Computed values

compound, symmetry, system, method, result
Y4Ta12O35Se, P1, no spin, r2SCANh, average volume per atom 12.5 A^3/atom
K2MgSn, No. 176, -, DFT-r2SCAN, ΔHf -0.08 eV/atom
W2RuN, P63/mmc, -, DFT-r2SCAN, total magnetic moment per atom 0.00 Bohr magnetons per atom
BiCuSe2, No. 164, -, r2SCAN+rVV10, average volume per atom 24.0 A^3/atom